Calculations on the reaction Zn(py)* + 2 Cl* → Zn vacancy + ZnCl2(py)(g) (py = pyridine) at a top Zn atom (originally bonded to 4 Cl) on δ-phase ZnCl₂(100) (A = 1.82 nm² per surface cell) with ωB97M-V//r2SCAN+rVV10 (remark: not checked against measurements) yield a ΔE_des of the etch product of 2.27 eV.

With B2GP-PLYP-D3(BJ)//ωB97X-D3(BJ), we obtain for the gas-phase dissociative ionization e⁻ + Ni(EtCp)F → NiF + EtCp⁺ + 2 e⁻ (remark: not checked against measurements; a ground state's spin is unsure) a 0 K thermochemical threshold energy of 10.94 eV.

With transition-state theory on rev-vdW-DF2//r2SCAN+rVV10, we obtain for MoCl5 adsorbed on a full inhibitor layer of (tert-butyl)(dimethylamino)dimethylsilane (bound by SiMe2(tBu)(NMe2) + H* → SiC6H15* + C2H7N; 2.1 per nm²) on amorphous SiO₂ with 4.1×10¹⁴ OH/cm² (in-plane cell area 1.45 nm², pressure of the gas 10 Pa) (remark: not checked against measurements; one patch of a glass that a learned potential made; the slab has a lower form; with estimated vibrations) a log10 θeq of the intact molecule at 400 °C, neglecting reactions of -8.6.

With harmonic transition-state theory on rev-vdW-DF2, we obtain for the reaction AlH3(N(CH3)3)* → AlH2(N(CH3)3)* + H* on Ir(111) (remark: this method missed its lab check on barriers; it probably has a faster way to split) a log10(kf/s⁻¹) at 200 °C of 12.3, a log10(kf/s⁻¹) at 300 °C of 12.5, a log10(kf/s⁻¹) at 400 °C of 12.6, a log10(k_rev/s⁻¹) at 300 °C, per site at unit coverages of 11.5 and a log₁₀ of the surface reaction probability per collision from the gas phase at 300 °C of 0.0.

With r2SCAN+rVV10, we obtain for the reaction Si-N + H2O → Si-OH + H-N of one molecule with one Si-N bond in SiBCN glass (H atomic fraction 8%, model stoichiometry Si₂₈B₂₄N₅₄C₈H₁₀) (for cleavage of one 1.84 Å bond selected for a low transition-state energy, where the attacked Si has 4 N neighbors and the departing N has 3 Si neighbors, with angles of 108° and 129° to the bond at that N) (remark: this method missed its lab check on reaction energies; the glass is a bond-switching model; this glass's gap and easiest reactions may be those of defects) a net reaction energy E_rxn (reference: molecule in vacuum and empty glass matrix, negative values favorable) of -2.16 eV.

With DFT (r2SCAN), we obtain for thallium-doped germanium (Fd-3m) with a substitutional dopant concentration of 6.8×10²⁰ cm⁻³ (1.56 at.%) (non-SOC calculation, ordered array of neutral impurities, host at its undoped r2SCAN lattice constants, conduction band edge defined at L) (remark: not checked against measurements) an Ec(Γ) − E_CBM in the undoped host of -0.062 eV, a change with doping in the energy of the zone-centre valley relative to the conduction band edge of 0.003 eV, a position of the conduction band's Δ minimum (k = 0.81 ΓX) with respect to Ec before doping of 0.346 eV and a doping-induced shift of the conduction band valley at 0.81 of the way from Γ to X relative to the band edge of -0.003 eV.

Calculations on Sn migration by the interstitial mechanism in HfO2 (space group Pca21) (path: the lowest for long-range travel along one line, charge 0) with hybrid DFT (HSE06) (remark: a rival form or path lies close; not checked against measurements) yield a lowest principal value of the migration dipole tensor, P_saddle − ⟨P_ground⟩ with the ground state averaged over its orientations (positive when it dilates the lattice) of -18.7 eV, an intermediate principal component of the activation elastic dipole, saddle point minus orientation-averaged ground state (positive if it expands the crystal) of 1.3 eV and a maximum eigenvalue of the elastic dipole difference P_saddle − ⟨Pgs⟩, with ⟨ ⟩ the average over orientations (positive = expansive) of 11.8 eV.

Calculations on a near-interface Si dangling bond with three Si back-bonds at Al₂O₃/Si(001) (0.9 Å into the Si from interface 1, the upper (001) face of Si against Al2O3, total charge 0, reaction: Si• + HF → Si-F + H) with r2SCAN+rVV10 (remark: one path at one site in one model; the start was held apart, and is no minimum; the released atom ends up bonded, not free; the path dips below its start; not checked against measurements) yield a total-energy change from initial to final state of 0.12 eV.